First-principles data

HISS run on tin substituting for gallium together with added hydrogen near the amorphous HfO2/amorphous InGa3Zn2O8 interface, z = 1.4 Å into amorphous InGa3Zn2O8, with z = 0 at interface 1 (remark: one site in one model; one charge is only metastable; the glass itself may hold the carrier; the passivant doesn't stay bonded at the defect; includes a wider rearrangement of the stack; the same calculation in HSE06 missed its lab check) finished: (+2/0) charge transition level above the VBM of amorphous InGa3Zn2O8 = 4.42 eV
r2SCAN meta-GGA run on interstitial hydrogen near the interface between amorphous Al2O3 and the underlying amorphous InGa3Zn2O8, z = 5.7 Å into a-Al2O3 (z = 0 at interface 2), nearest bonded atoms 1 O at q = +1 and 2 Al at q = -1 (remark: one site in one model; a metastable level in HSE06; its depth differs with its charge; the same calculation in HSE06 missed its lab check) finished: (0/-1) charge transition level above the VBM of amorphous InGa3Zn2O8 = 1.34 eV